When KI₃Cl₂ [C2, no. 5] is calculated with HSE06, the computed lowest direct bandgap is 2.86 eV.
When PbRuC₄N₄ [P2₁, no. 4] is calculated with HSE06, the computed lowest direct bandgap is 2.91 eV.
When ThH₂Br₂ [P-4m2, no. 115] is calculated with HSE06, the computed lowest direct bandgap is 3.99 eV.
When Na₄SbP₃O₁₂ [R32, no. 155] is calculated with HSE06, the computed lowest direct bandgap is 5.08 eV.